Simulation summary

| Formula | System | Functional | Remark | NQCC C_Q for ²H [MHz] | Quadrupolar asymmetry |
|---|---|---|---|---|---|
| amorphous InGaZnO₄ with a low mass density of 5.24 g cm⁻³ | H atom (neighbours Zn at 1.85 Å (which has 3 O), In at 1.86 Å (4 O); nearest O at 2.73 and 2.97 Å) at an O vacancy holding one H (charge +1; as H on metal; the missing O was bonded to 1 In and 2 Zn; nearest metals In at 1.9 Å, Zn at 2.2 Å, Zn at 2.3 Å, Zn at 3.3 Å and In at 4.1 Å) | HSE06 on r2SCAN geometries | such values missed their lab check, which had only other elements; a learned potential made the glass; includes a lasting rearrangement of the glass | 0.062 | 0.11 |